First-principles data

ZrPtSn [#216] was studied in r2SCAN+rVV10, where its modulus of elasticity in shear equals 72 GPa and its Young's modulus E equals 186 GPa.
CaTiAsTe [#160] was studied in r²SCAN, where its ρ equals 5.00 g/cm³, its decomposition energy (negative if stable) equals 283 meV per atom, its atomization energy per atom equals 4.18 eV per atom and its electronic DOS g(E_F) equals 0.11 per eV per atom.
Within r²SCAN, Hf2Zr2Al3 [#191] is found to have a modulus of elasticity in shear of 88 GPa and a Young's modulus E of 211 GPa.
A neutral Se vacancy in Ho2TeSe2 [Fddd] was studied in r2SCAN+rVV10 (remark: 4f moments left out), where its vacancy-induced Δμ_tot equals 1.07 μB.
Within r²SCAN, the (1 0 -2) facet of RaNb2O6 [#14] is found to have a non-dissociative H2 adsorption energy with the r2SCAN functional of -0.11 eV.
Al35SnAs36 [#164] was studied in r²SCAN, where its magnetic moment per atom equals 0.00 μ_B/atom.
Within r²SCAN, CaPo [Fm-3m] is found to have a bulk modulus K of 35 GPa.
Sc2V2O7 [#227] was studied in r2SCAN+U, where its ρ equals 4.43 g/cm³ and its decomposition energy (negative if stable) equals 56 meV per atom.
Scandium on the niobium site (ScNb) in Li2TaNbO6 [#146] was studied in the study of a defect (r2SCAN, along one configuration coordinate), where its FWHM of the defect emission band at 300 K equals 0.74 eV and its Huang-Rhys factor of the defect equals 24.7.
Y3In5 [#63] was studied in r²SCAN, where its elongation of the equilibrium morphology equals 1.01, its ECS flatness equals 1.093, its area-averaged γ of the equilibrium crystal shape (ECS) equals 0.95 J/m^2, its E_f of a 5 nm nanoparticle equals -0.426 eV per atom and its sphericity of the Wulff shape equals 0.96.
Within r2SCAN+rVV10, Cs2ZnTe2 [#72] is found to have a magnetic moment per atom of 0.00 μ_B/atom.
Within r²SCAN, the (110) surface of TiNi6Ge [Fm-3m] (no spin) is found to have a γ_surf of 2.45 J/m^2.
Within r2SCANh, chalcopyrite MgGeP2 is found to have a calculated minimum vertical gap between the valence and conduction bands of 2.18 eV, a ρ of 3.01 g/cm³ and a decomposition energy (negative if stable) of 3 meV per atom. When MgGeP2 (sphalerite, F-43m) is measured, the band gap is 2.0 eV and the density is 2.92 g/cm³ (298 K, X-ray).
tetragonal BaWO4 was studied in HSE06, where its ε_inf equals 3.13, its lowest optical phonon frequency at Γ equals 65 cm⁻¹ and its max. Gamma-point phonon frequency (incl. LO/TO splitting) equals 960 cm⁻¹.
Within r²SCAN, HoMo6Se8 [#148] is found to have an E_f of -0.83 eV per atom.
Within r²SCAN, the (1 1 0) facet of MgGa2SiN4 [#31] (remark: about 0.7 eV more on a face of like energy) is found to have an ionization energy (IE) calculated with a semilocal XC functional of 5.51 eV and an E_vac − E_CBM (semilocal DFT) of 1.92 eV.
ThNi2In [Pmma] was studied in r²SCAN, where its modulus of elasticity in shear equals 42 GPa and its Young's modulus E equals 111 GPa.
Within DD-r2SCANH, two-layer pseudowollastonite (CaSiO3) [C2/c] is found to have a calculated E_g of 8.65 eV.
Within r2SCAN+rVV10, Ag8Hg7CrSb8Se16 [#1] is found to have a V/N of 26.4 Å³/atom.
Within r²SCAN, Zr6Cu16Al7 [#225] is found to have a ρ of 6.97 g/cm³, a decomposition energy (negative if stable) of -35 meV per atom, an atomization energy per atom of 4.58 eV per atom and an electronic DOS g(E_F) of 0.39 per eV per atom.
The (0 1 0) facet of CsGaTe2 [#15] was studied in RPBE (remark: relaxed again to an a axis 15% longer than its try's), where its ΔE_C (RPBE) equals 4.43 eV.
Within GGA-PBEsol, MgTi5N6 [#12] is found to have a magnetic moment per atom of 0.00 μ_B/atom.
The (101) surface of Mn3Fe13 [Amm2] was studied in r²SCAN, where its γ_surf equals 2.38 J/m^2.
post-perovskite CaPtO3 was studied in G0W0 with the Bethe-Salpeter equation (from r2SCAN) (remark: estimated for the indirect exciton, with the direct one at 2.48 eV), where its calculated E_g^opt (G0W0+BSE) equals 2.33 eV.